DFT results

formula, symmetry, case, method, remark, result, measured
ordered In0.75Ga0.25, Pm-3m, -, DFT-PBEsol, -, formation energy from the elements 0.0 eV atom⁻¹, -
ZnAg3Zr4Bi4, I4mm, using the Mg3ZnZr4Bi4 cell parameters, DFT (r2SCAN), without LO-TO splitting, top zone-centre optical mode 206 cm-1, -
SnAlF5, Immm, -, MACE-MPA-0 (machine-learned potential), without LO-TO splitting, top zone-centre optical mode 565 cm-1, -
CaZnAl6, P4/mmm, -, MACE-MPA-0 (machine-learned potential), -, isotropic shear modulus μ (Hill approximation) 26.04 GPa; polycrystalline Young's modulus (Hill) 67.93 GPa; elastic stiffness c11 86.17 GPa; elastic stiffness c12 29.57 GPa; elastic stiffness c13 50.42 GPa; elastic stiffness c33 97.26 GPa, -
La4S4TeSe, C2/m, -, DFT (LDA), -, formation energy from the elements -2.0 eV atom⁻¹, -
ordered Cs0.5K0.5SbS0.5TeSe0.5, P1, -, DFT-PBEsol, -, isotropic shear modulus μ (Hill approximation) 4.93 GPa; polycrystalline Young's modulus (Hill) 12.98 GPa; highest Gamma-point phonon wavenumber of the calculated cell 328.2 cm-1; mixing enthalpy with respect to P1 K2Sb2STe2Se and P1 Cs2Sb2STe2Se -2.177 meV atom⁻¹; isotropic Poisson ratio (VRH) 0.316; longitudinal wave velocity of the polycrystalline aggregate 2.061 km/s, -
LiCu3TiSe4, P-43m, -, HISS, without LO-TO splitting, top zone-centre optical mode 356 cm-1, -
ordered Mg0.25Cd0.5Hg0.25S0.25Se0.75, Pm, -, BEEF-vdW, -, calculated lowest direct bandgap 0.522 eV, -
Zr2TaC3, P-3m1, -, PET-OMat-S (machine-learned potential), -, wavenumber of the lowest-lying optical phonon at the Brillouin zone centre (negative if imaginary) 116.2 cm-1, -
Nb2MoRu4Ag, P4/mmm, -, hybrid DFT (HSE06), -, density of states N(E) averaged over approximately EF ± 0.2 eV 0.458 states/eV per atom, -
GeZr2S3Se3, P3m1, under biaxial strain of +1.5% in the (10-10) plane, vdW-DF2, -, strain energy 1.915 meV atom⁻¹; ⟨σ∥⟩ (tension positive) 0.821 GPa, -
TaPt5, C2/m, under biaxial strain of -1.5% in the (001) plane, DFT (LDA), -, density of states N(E) averaged over approximately EF ± 0.2 eV 0.649 states/eV per atom, -
copper aluminium ditelluride, Pm, at 0.5 GPa, DD-PBE0, -, calculated bandgap 1.4 eV, CuAlTe2 (I-42d) at ambient pressure: band gap 2.06 eV
VZnSe2, P-4m2, -, rVV10, -, compression modulus 22 GPa, -
ordered Ga0.75Al0.25P, P-4m2, under biaxial strain of -1.5% in the (001) plane, hybrid DFT (HSE06), -, calculated bandgap 2.1 eV, -
CaInP, P3m1, -, RS-DDH, -, calculated bandgap 0.8 eV, -
MoPd3, P63/mmc, -, HSE12s, -, elastic stiffness c33 391.4 GPa; elastic stiffness c44 66.63 GPa; isotropic Poisson ratio (VRH) 0.344; longitudinal wave velocity of the polycrystalline aggregate 5.345 km/s; S-wave velocity of the polycrystalline material 2.604 km/s; elastic Debye temperature θD 356.2 K, -
ScAg2In4, P4/mmm, -, WC, -, density of states N(E) averaged over approximately EF ± 0.2 eV 0.409 states/eV per atom, -
ordered In0.4Al0.6As0.4Sb0.6, R3m, under biaxial strain of -1.5% in the (0001) plane, SevenNet-0 (machine-learned potential), -, average volume per atom 30 A^3/atom, -
Mg2AuAlTe4, I-42m, -, DFT (r2SCAN), -, average volume per atom 32 A^3/atom, -
SrNiAuZn, R3m, -, DFT-PBEsol, without LO-TO splitting, top zone-centre optical mode 220 cm-1, -
CuAsSe, P-3m1, -, r²SCAN+SOC, -, density of states N(E) averaged over approximately EF ± 0.2 eV 0.283 states/eV per atom, -
PdGe2TeS4Se, P1, -, r²SCAN+D3(BJ), -, average volume per atom 21 A^3/atom, -
W2CSi, Pmc21, -, DFT (r2SCAN), -, average volume per atom 13 A^3/atom, -